Computed values

Calculations on ScSr₂P₂ (Ibam) with r2SCAN+rVV10 yield an average Bader volume of Sr of 21.3 Å^3, an average Bader volume of Sc of 12.8 Å^3 and an average Bader volume of P of 40.5 Å^3.
Calculations on Ta₂BaO₆ (Pmma) with DFT (r2SCAN) yield a me* (DOS) of 2.0 m₀, an effective density of states in the conduction band at 300 K of 7.1e+19 cm⁻³, an energy separation between the two lowest conduction bands of 0.00 eV, an effective mass of a hole (m*h) of 3.6 m₀, a DOS effective mass m*_DOS (holes) of 6.8 m₀ and a hole effective density of states (Nv) at 300 K of 4.4e+20 cm⁻³.
Calculations on La6RhZn5 (Immm) with DFT (r2SCAN) yield an unscreened Drude plasma frequency ħω_p of 2.95 eV, a lowest principal unscreened plasma frequency of 2.76 eV, a lowest volume plasmon energy Ep of 11.59 eV, a localized surface plasmon resonance quality factor −ε1/ε2 at 633 nm of 0.11, a solar-weighted absorptance of an optically thick sample of 38 % and a visible light transmission (VLT) through a 10 nm film of 22 %.
With r2SCAN+U+rVV10, we obtain for MnNa₃Cs₃Cl₈ (R3̄m) a hole effective density of states (Nv) at 300 K of 1.2e+21 cm⁻³, a ΔE to next VB (same spin) of 0.00 eV and an E_VBM − E_VBM(opposite spin) of 0.90 eV.